First-principles data

hexagonal Hf$_5$Si$_4$ [P6$_3$/mcm] by DFT (r2SCAN) => interband ε2 (3 eV) 15, interband ε2 (5 eV) 12
Zr3Ir2CuAl3 [P-62m] by DFT (r2SCAN) => colour CIELAB (L*) 80, colour CIELAB (a*) -1, colour CIELAB (b*) 3, colour CIELAB (C*) 3
ScHfPtZn [F-43m] by DFT (r2SCAN) => volume 18.0 Å³ per atom
monoclinic Cu$_3$SiSeS$_3$ [Cm] by DFT (r2SCAN) => bulk modulus 86 GPa
monoclinic GaV$_2$Te$_4$ [C2/m] by r2SCAN+rVV10 => mean Bader charge (Ga) 0.54 e, mean Bader charge (V) 1.13 e, mean Bader charge (Te) -0.70 e
tetragonal Mg$_2$InSn$_2$ [P4/mbm] by DFT (r2SCAN) => permittivity at 633 nm (ε1) -27, permittivity at 633 nm (ε2) 46
K3La2ScS6 [C2/m] by r2SCAN + SOC => valence spin splitting 0.00 meV, valence spin splitting coefficient α 0.00 eV Å, conduction spin splitting 0.00 meV, conduction spin splitting coefficient α 0.00 eV Å
tetragonal Ca$_2$PtAu$_3$Ga$_4$ [P$\bar{4}$m2] by DFT (r2SCAN) => permittivity at 633 nm (ε1) -14, permittivity at 633 nm (ε2) 15
monoclinic C$_{12}$H$_6$N$_4$ [C2/c] by r2SCAN + SOC => valence spin splitting 0.00 meV, valence spin splitting coefficient α 0.00 eV Å, conduction spin splitting 0.00 meV, conduction spin splitting coefficient α 0.00 eV Å
tetragonal Hf$_2$GeAs [P4/mmm] by DFT (r2SCAN) => mean interband ε2 from 800 to 2500 nm 9.8
trigonal BaSrAu$_2$As$_2$ [P$\bar{3}$m1] by r2SCAN+rVV10 => interband ε2 (3 eV) 10, interband ε2 (5 eV) 7.5
orthorhombic KNa$_5$P$_2$ [Immm] by r2SCAN+rVV10 => electrons per atom (filled shells, K 3p) 6.0, band centre from the valence band top (filled shells, K 3p) -14.73 eV, electrons per atom (filled shells, P 3p) 4.7, band centre from the valence band top (filled shells, P 3p) -0.77 eV
monoclinic CoPdP$_2$O$_7$ [C2] by r2SCAN+U => volume 11.6 Å³ per atom
VFeRuGe [F-43m] by DFT (r2SCAN) => nearest neighbours (Fe–Ge) 2.56 Å, nearest neighbours (V–Ru) 2.56 Å
orthorhombic V$_2$Al$_5$Ge$_5$ [Cmcm] by DFT (r2SCAN) => permittivity at 633 nm (ε1) 15, permittivity at 633 nm (ε2) 27
monoclinic KIrV$_2$O$_8$ [C2/m] by DFT (r2SCAN) => sizes of spin moments (with spin-orbit coupling, Ir) 0.68 μB, net spin moment (with spin-orbit coupling) 1.71 μB per formula unit
tetragonal La$_2$Pd$_3$InSi$_4$ [P$\bar{4}$m2] by DFT (r2SCAN) => colour CIELAB (L*) 75, colour CIELAB (a*) -2, colour CIELAB (b*) 1, colour CIELAB (C*) 2
tetragonal Cu$_4$AgAu$_5$ [P4/mmm] by DFT (r2SCAN) => states at Fermi level with spin-orbit coupling 0.30 per eV per atom
orthorhombic Y$_6$Ru$_2$Ag [Immm] by DFT (r2SCAN) => mean Bader basin volume (Y) 21.1 Å³, mean Bader basin volume (Ru) 32.9 Å³, mean Bader basin volume (Ag) 38.6 Å³
tetragonal MoNi$_2$Pd [P4/mmm] by DFT (r2SCAN) => unscreened plasma energy of free electrons 5.95 eV, least unscreened plasma energy over polarisations 4.93 eV, lowest plasmon 9.31 eV, plasmonic quality −ε1/ε2 at 633 nm 0.16, sunlight absorbed by an opaque piece 30 %, daylight through a 10 nm film 14 %
monoclinic Ca$_2$Au$_3$Zn [Cm] by DFT (r2SCAN) => states at the Fermi level 0.41 per eV per atom
trigonal CsKPb$_2$As$_2$ [P3m1] by r2SCAN shifted to the HSE06 gap + SOC => refractive index at long wavelengths 3.40, electronic permittivity 11.5, refractive index at 589 nm 3.53, birefringence at long wavelengths 0.615, birefringence at 589 nm 0.928, onset of direct absorption at 1 per μm 0.54 eV
monoclinic Ti$_2$Ir$_2$BiSb [Pm] by DFT (r2SCAN) => electrons per atom (filled shells, Bi 6p) 3.6, band centre from the valence band top (filled shells, Bi 6p) -3.58 eV, electrons per atom (filled shells, Sb 5s) 1.6, band centre from the valence band top (filled shells, Sb 5s) -10.22 eV, electrons per atom (filled shells, Sb 5p) 3.6, band centre from the valence band top (filled shells, Sb 5p) -3.81 eV
triclinic Lu$_5$Y$_{11}$O$_{24}$ [P1] by r2SCAN + SOC => valence spin splitting 43 meV, valence spin splitting coefficient α 0.16 eV Å, conduction spin splitting 0.00 meV